Ti2NiZn in Pmma | DFT (r2SCAN) | Ti–Ni nearest-neighbor distance 2.55 Å | Ti–Zn nearest-neighbor distance 2.70 Å